DFT results

At the r2SCAN-D4/SMD//B3LYP-D4 level, cleavage of the Si–C bond in Si(OH)3-CH3, a molecular model of low-k organosilicate glass, by the HF2⁻ ion in water (without additional explicit water molecules, etchant 1 mol L⁻¹, associative route) (remark: this method missed its lab check; B3LYP-D4 and ωB97M-V disagree, so the saddle may be misplaced; with so few waters the barrier may be far off) shows a ΔG‡(25 °C, largest rise from reactants or any earlier minimum) of 135.0 kJ/mol and a log₁₀(k_TST/s⁻¹) per bond (25 °C, [etchant] = 1 M) of -10.9.

According to r²SCAN, Ge (Fd-3m) with Zn on 0.781% of the Ge sites (3.4×10²⁰ cm⁻³) (periodic array of neutral dopants, at the undoped r2SCAN lattice, no spin-orbit coupling, conduction band edge taken at L) (remark: not checked against measurements) has a number of free holes contributed by each dopant atom of 2.

According to GGA-PBEsol, cation–anion codoped Pca2₁ HfO2 (Y on 3.12% of cation sites, H on 1.56% of anion sites) (relaxed lattice parameters and positions (zero stress), one Hf31YO63H SQS, no configurational averaging) has an average low-frequency dielectric constant at constant strain of 22.2, a static dielectric constant for E ∥ a (long axis), clamped cell of 19.7, a low-frequency dielectric constant along [010], clamped cell of 24.3 and a clamped static relative permittivity along the polar axis c of 22.5.

According to HSE06 on r2SCAN geometries, Sb-core 90° Shockley partial with Sb on the Al site, in aluminum antimonide [F-43m] (Burgers vector 1/6⟨112⟩, line along ⟨110⟩, glide plane (111), core structure: glide set, with the double-period reconstruction, one defect per 17.5 Å of line) (remark: the same calculation in r2SCAN missed its lab check in Si) has a segregation energy to the dislocation for charge state 0, sign chosen so that positive means attraction of 0.99 eV.

At the rev-vdW-DF2 level, SiH2I on Ni/Si-terminated NiSi(111) with preadsorbed acac (1.9 nm⁻²) (1.54 nm² cell, acac: acetylacetonate) (remark: this method missed its lab check on clean surfaces) shows an energy of formation from SiH4(g), HI(g) and H2(g) of -1.62 eV.

According to r2SCAN + harmonic transition-state theory, a native O atom near the interface of GeO2 on Ge(001) (0.6 Å into the amorphous GeO2 from interface 1, total charge +1, reaction: H in a bond of the channel → H on the interface's O) (remark: one path at one site in one model; an end point may not be fully relaxed; more than one step, with one saddle converged; only H's modes are counted; no tunnelling; not checked against measurements) has a reverse H/D kinetic isotope effect at 125 °C of 4.9 and a reverse H/D kinetic isotope effect at 400 °C of 2.5.

According to ωB97X-D3(BJ), the transition state of the gas-phase protolysis AlF3 + PH3 → Al(PH2)F2 + HF (singlet path) has a length of the forming H–F bond of 1.11 angstrom and a Mayer bond order of the forming H-F bond of 0.52.

According to r2SCAN + T-matrix and Boltzmann transport, a substitutional Pt impurity at the Ga site in indium gallium zinc oxide [R3m] (ordered model, q = -1, Pt relaxed off-site, without phonon–carrier scattering, n_def = 1×10²⁰ cm⁻³, T = 300 K, BTE-RTA) (remark: this method missed its lab check on dopants that give free carriers; the defect's scattering is probably a little low; the real, disordered material conducts heat much less well) has a vibrational frequency below which modes carry 50% of the phonon heat flux of 1.3 THz and a MFP below which phonons contribute 50% of the lattice thermal conductivity of 230 nm.

At the DD-PBE0 on HSE06 geometries level, vanadium (V, which isn't a vacancy) on Al's site in wurtzite AlN [P63mc] (charge -1, spin 3/2, about C1 symmetry, nucleus: V with 4 N at 2.06 to 2.11 Å, part of the defect and with the most spin) (remark: not checked against measurements; the sign means little, as η is near 1) shows a CQ(⁵¹V) of 5.40 MHz.

At the r2SCAN on r2SCAN+rVV10 geometries level, an N atom (in C6H18N3Ti; bonded to 2 C and Ti; one of 2 alike) of the adsorbed product of the step Ti(NMe2)4 → Ti(NMe2)3* + NMe2* on bare Ni(111) (coverage 1.20 per nm²) (remark: the product may have lower forms; the hole is probably overscreened in this small cell) shows a final-state partial charge on N from Bader analysis, including the charge of the core hole of -1.18 e and a number of electrons gained by the adsorbate on core-hole formation from Bader analysis, which overestimates the charge transfer of 0.71.

At the transition-state theory with Eckart tunneling on ωB97M-V//ωB97X-D3(BJ) level, the gas-phase ligand exchange MoO2(acac)2 + SiH2I2 → MoO2(acac)I + SiH2IOC(CH3)(CHC(CH3)(O)) (acac: acetylacetonate) (remark: not checked against measurements; a far lower saddle may exist) shows a common logarithm of the limiting high-pressure reaction probability per collision at 100 °C of -11.3, a common logarithm of the limiting high-pressure reaction probability per collision at 200 °C of -10.5, a common logarithm of the limiting high-pressure reaction probability per collision at 300 °C of -9.9 and a common logarithm of the limiting high-pressure reaction probability per collision at 400 °C of -9.5.

According to r²SCAN, vacancy-mediated Ti diffusion in elemental silver [Fm-3m] (substitutional on the Ag site, paired with V_Ag) has a Q_Bader(Ti), lowest-energy state of 1.33 e, a m_Ti, lowest-energy state of 1.41 Bohr magnetons, a defect-induced volume change upon relaxation, lowest-energy state of -5.1 Å^3 and a d_min(Ti-Ag) in the lowest-energy configuration of 2.88 angstrom.